DFT results

HSE06 gives a film with its surfaces parallel to the (110) planes of IrRhSnZn (about 9 Å thick, with Ru for the outermost Ir) a WF of 4.70 eV.

r²SCAN predicts that the (101) face of AuIrSn$_{4}$ (P4/mmm) (15.0 Å film) has a WF of 4.27 eV.

HSEsol predicts that the (010) face of C$_{3}$CrTaZr (Imm2) (8.9 Å film) has a WF of 4.18 eV.

N12 gives the (110) face of Ca$_{3}$GaZn$_{2}$ (P4/mmm) (7.6 Å film) a WF of 2.85 eV.